Computed values

When Pd8CuSi2 (Immm) is calculated with DFT (r2SCAN), the unit cell dimension a is 3.961 Å, the b lattice parameter is 6.903 Å, the length of lattice vector c is 11.55 Å, the density ρ is 10.21 g/cc, the mean NN distance is 2.540 Å and the minimum distance between any two atoms is 2.511 Å.
When an Ag dopant on a Pt site in FeCo₂PtNi₄ (No. 123) (on 1 of 4 sublattice sites) is calculated with PBEsol+DMFT, the largest persistent d-electron local moment in the paramagnet is 2.507 Bohr magnetons and the max. d-shell μ_inst is 2.749 Bohr magnetons.
When a neutral Al vacancy (site 1 of 3) in Sr₂CaAl₉ (No. 166) (48-atom supercell) is calculated with DFT-PBEsol, the electronic DOS in a window of about ±0.4 eV centered on the Fermi energy is 0.404 states/eV per atom.
When a neutral S vacancy in FrAg₃S₂ (No. 164) (36-atom supercell) is calculated with DFT-PBEsol, the calculated largest spacing between adjacent energy levels near the Fermi level is 1.965 eV and the calculated energy separation between the highest filled and lowest empty states is 1.965 eV.
We ran DFT (LDA) on a (100) slab of InBiS₂ (No. 11) (12.5 Å thick film) and found that its electronic DOS in a window of about ±0.2 eV centered on the Fermi energy is 0.140 states/eV per atom.
We ran MACE-MPA-0 (machine-learned potential) on BeCdHg₂Te₄ (No. 82) and found that its cell volume per atom is 32.9 Å³ per atom.
When Zr₄GaC₂P (No. 187) is calculated with optB88-vdW (remark: doubtful: it includes the strain energy of another functional's geometry), the ΔE_f is -1.02 eV atom⁻¹.
When a (100) slab of MgLa₂SiO₆ (No. 87) (5.4 Å thick film) is calculated with PBEsol+D3(BJ), the E_vac − E_VBM is 5.53 eV.